We ran rev-vdW-DF2//r²SCAN+rVV10 on the reaction N-H* + Hf(OtBu)4 → N-Hf(OtBu)3* + tBuOH (Hf(OtBu)4 = tetrakis(tert-butoxo)hafnium) on TiN(111) fully covered by NH groups sitting where the next N atoms would be (1.47 nm² periodic slab model) (remark: r2SCAN+rVV10 missed its lab check on barriers; the saddle covers only part of the step) and found that its activation barrier from the adsorbed state is 0.92 eV and its ΔETS (vs. separated reactants) is 0.05 eV.
When the reaction O-H* + Si2H6 → O-SiH2(SiH3)* + H2 on amorphous HfO2 with 6.7 OH per 100 Å² of surface (1.19 nm² periodic slab model) is calculated with HSE06-D3(BJ)//r²SCAN+rVV10 (remark: r2SCAN+rVV10 missed its lab check on barriers; one patch of a glass that a learned potential made), the activation barrier from the adsorbed state is 0.82 eV and the ΔETS (vs. separated reactants) is 0.03 eV.